1. monoclinic W$_{2}$MoS$_{4}$Te$_{2}$ [Cm], sheet, 1 layer: DFT (LDA) theoretical VBM–CBM gap 1.47 eV
2. cubic Mo$_{3}$Al$_{2}$C [P4$_{1}$32], Ge dopant on a C site (Ge$_\text{C}$), 1 in 4: DFT-PBEsol substitution energy E$_{sub}$ 1.96 eV
3. In2Al5GeSb6 [P1], far pair: DFT-HSE06 theoretical occupied-unoccupied gap 0.000 eV
4. Mg2Pt [I4/mcm], (101) surface, 10.5 Å film: rMS-RPBEl WF 3.74 eV
5. tetragonal In$_{4}$SbSe$_{3}$ (1 0 0) surface [I4/mmm], 5.9 Å film: r2SCAN+D3(BJ) (remark: doubtful) WF 4.37 eV
6. triclinic Ta$_{3}$WTi$_{2}$C$_{6}$ [P-1], neutral Ta vacancy (V$_\text{Ta}$) (site 2 of 2), 24-atom cell: DFT-r2SCAN average outward displacement of the defect's nearest neighbors 0.036 Å, maximum host-atom displacement 0.090 Å
7. monoclinic TiMo$_{8}$ (1 0 0) surface [C2/m], 12.0 Å film: PBEsol+DMFT long-time d-shell moment in the paramagnet (maximum over sites) 0.177 μ_B, largest unscreened (instantaneous) d-shell local moment 1.837 μ_B, quasiparticle mass enhancement factor m*/m$_{b}$ 1.122
8. rhombohedral InGa$_{3}$Te$_{2}$Se$_{2}$ [R3m], neutral In vacancy (V$_\text{In}$), 32-atom cell, from the pure elements: DFT (LDA) (remark: doubtful: it includes the strain energy of another functional's geometry) formation enthalpy 2.15 eV
9. Sc2Zr3C4 [C2/m], Nb substituting for Zr (6-fold site), 1 in 9: DFT (LDA) (remark: doubtful: it includes the strain energy of another functional's geometry) substitution energy E$_{sub}$ 0.03 eV
10. YPt2Sn [P63/mmc], (10-10) surface, 3.9 Å film: DFT-HSE06 electronic density of states near the Fermi level (within about 0.2 eV) 0.468 states/eV per atom
11. tetragonal Ag$_{4}$CuIn [P4/mmm], Mg dopant on an Ag site (Mg$_\text{Ag}$) (13-fold site), 1 in 16: DFT-r2SCAN (remark: doubtful) substitution energy E$_{sub}$ -0.41 eV
12. KGaTe2 [I-42d]: DFT-PBEsol average volume per atom 35.2 A^3/atom
13. tetragonal Ag$_{2}$ZnSiO$_{4}$ [I-4]: DFT-PBEsol softest optical mode frequency at q = 0 (negative if unstable) 27.04 1/cm
14. orthorhombic ReCl$_{2}$Br$_{2}$ [Immm], Se dopant on a Cl site (Se$_\text{Cl}$), 1 in 12: HSE06+D3(BJ) theoretical occupied-unoccupied gap 0.782 eV, total magnetic moment per cell 1 μ_B, maximum local spin moment 1.381 μ_B
15. orthorhombic Co$_{3}$Ga$_{2}$Ge$_{2}$ [Immm]: DFT-HSE06 electronic density of states near the Fermi level (within about 0.2 eV) 0.277 states/eV per atom
16. orthorhombic LiCaAs (0 0 1) surface [Pnma], 15.7 Å film: MS0 (remark: doubtful: it includes the strain energy of another functional's geometry) surface energy per unit area 0.86 J/m2